Q: What does DFT-r2SCAN give for AlCo₂Ge (Fm3̄m)?
A: The shear modulus is 97 GPa and the Young's modulus is 249 GPa.

Task: estimate the DFT-r2SCAN result for AlLiO₁₀Ta₂W (P4̄2₁m).
Answer: shear modulus 84 GPa and Young's modulus 212 GPa

Q: What does r2SCAN+rVV10 give for GaLiRuSn (F4̄3m)?
A: The shear modulus is 30 GPa and the Young's modulus is 84 GPa.

Task: estimate the DFT-r2SCAN result for Mg2C3 (C2/m).
Answer: shear modulus 69 GPa and Young's modulus 172 GPa

Q: What does r2SCAN+rVV10 give for BrLiMgTe (Pca2₁)?
A: The shear modulus is 8 GPa and the Young's modulus is 23 GPa.

Q: What does r2SCAN+rVV10 give for Sb₇Te (R3m)?
A: The shear modulus is 13 GPa and the Young's modulus is 35 GPa.

Q: What does DFT-r2SCAN give for Li2Ba2Mg2Al2GeSiN8 (C2)?
A: The shear modulus is 72 GPa and the Young's modulus is 179 GPa.

Task: estimate the DFT-r2SCAN result for O₁₂Ru₂W₃ (Cmm2).
Answer: shear modulus 74 GPa and Young's modulus 197 GPa

Task: estimate the DFT-r2SCAN result for Al₂FeMn₃N₈Ta₂ (Pc).
Answer: shear modulus 56 GPa and Young's modulus 149 GPa

Task: estimate the r2SCAN+rVV10 result for Ba₂Na₆SrTe₆ (P3̄m1).
Answer: shear modulus 15 GPa and Young's modulus 38 GPa

Q: What does r2SCAN+U give for delafossite CuO₂Rh?
A: The shear modulus is 46 GPa and the Young's modulus is 127 GPa.

Task: estimate the DFT-r2SCAN result for NiPt4 (R-3m).
Answer: shear modulus 75 GPa and Young's modulus 204 GPa

Task: estimate the r2SCAN+rVV10 result for CdI₄Pb (P2₁/c).
Answer: shear modulus 6 GPa and Young's modulus 16 GPa

Q: What does DFT-r2SCAN give for AsO₅Ta (Pnma)?
A: The shear modulus is 44 GPa and the Young's modulus is 118 GPa.

Q: What does r2SCAN+rVV10 give for Al2GeTe2 (P21/m)?
A: The shear modulus is 17 GPa and the Young's modulus is 41 GPa.

Task: estimate the r2SCAN+U result for NiO₁₀P₂V₂ (P2₁/c).
Answer: shear modulus 61 GPa and Young's modulus 155 GPa